Simulation summary

Task: estimate the DFT-r2SCAN result for PuIr2Si2 in P4/nmm, #129.
Answer: mean Bader effective charge Q_B of Pu 1.57 e, mean Bader effective charge Q_B of Ir -1.85 e and mean Bader effective charge Q_B of Si 1.06 e